Computed values

Crystal, Symmetry, System, Method, Remark, Result
CsCl-type TiFe, -, crystal structure from r2SCAN, r2SCAN + Boltzmann transport with a constant relaxation time, this method missed its lab check on Hall coefficients for a constant mean free path, initial slope dρ_H/dB of the ordinary Hall resistivity at 295 K (negative if electron-like) 7.27 ×10⁻¹⁰ m³/C
NbNiAs2, "Pnma, orthorhombic", "r2SCAN-relaxed structure, b < a < c", HSE06 + Boltzmann transport with a constant relaxation time, the same calculation in r2SCAN missed its lab check on Hall coefficients for a constant mean free path, "ordinary R_H (B ∥ a, B → 0, 295 K) 7.56 ×10⁻¹⁰ m³/C; ordinary Hall coefficient R_0 at 295 K in a weak field parallel to b (negative for electron-like carriers) 2.26 ×10⁻¹⁰ m³/C; low-field ordinary Hall coeff. (295 K, B ∥ c, n-type negative) -0.591 ×10⁻¹⁰ m³/C; ordinary ⟨R_H⟩ (295 K, B → 0, orientation average) 3.08 ×10⁻¹⁰ m³/C"
Pd3Bi2Se2, "C2/m, monoclinic", "r2SCAN-relaxed structure, c < b < a", r2SCAN with spin–orbit coupling + Boltzmann transport with a constant relaxation time, the same calculation in r2SCAN missed its lab check on Hall coefficients for a constant mean free path; the mean Hall coefficient's sign depends on the scattering that is assumed, "ordinary ⟨R_H⟩ (295 K, B → 0, orientation average) 0.551 ×10⁻¹⁰ m³/C"
InTaSe2, "P-6m2, hexagonal", -, PBEsol + Boltzmann transport with electron-phonon scattering, the same calculation in r2SCAN missed its lab check on Hall coefficients for a constant mean free path; the lattice has imaginary phonons at 295 K in one or more functionals; the phonons aren't converged, "ordinary R_H (B ∥ a, B → 0, 295 K) 6.84 ×10⁻¹⁰ m³/C; low-field ordinary Hall coeff. (295 K, B ∥ c, n-type negative) -0.300 ×10⁻¹⁰ m³/C; ordinary ⟨R_H⟩ (295 K, B → 0, orientation average) 4.46 ×10⁻¹⁰ m³/C; phonon-limited Hall mobility at 295 K from direction-averaged transport coefficients 7.1 cm²/(V s)"